Simulation summary

According to DFT (PBEsol), a neutral B vacancy in Ba2MgB2S6 [C2/m] (33-atom cell, from the pure elements) has an E_f of 3.01 eV.
At the DFT (PBEsol) level, Cd3Mg2Se3Te2 (11-20) [R3m] (thickness t = 6.6 Å) shows an E_vac − E_VBM of 5.57 eV.
At the SG4 level, a neutral K antisite on the Cs site in CdCsF5K2 [Immm] (36-atom supercell, referenced to the pure elements) (remark: doubtful: it includes the strain energy of another functional's geometry) shows an E_f of 0.16 eV.
According to DFT (r2SCAN), AuPt (100) [Cmmm] (thickness t = 5.6 Å) has a mean distance to the closest neighbouring atom of 2.640 Å, an extent of the slab's atomic coordinates along the surface normal of 4.227 Å and a minimum interatomic distance of 2.587 Å.